Calculated properties

PBEsol+D3(BJ) run on Ge4P7N [#146] (remark: doubtful: it includes the strain energy of another functional's geometry) finished: GeN2–GeP2 mixing energy (Pa-3 endmembers as reference) = 85.95 meV/atom